scheelite-type DyO$_{4}$V was studied in DFT (r2SCAN), where its average Bader charge of Dy equals 2.29 e, its average Bader charge of V equals 2.31 e and its average Bader charge of O equals -1.15 e.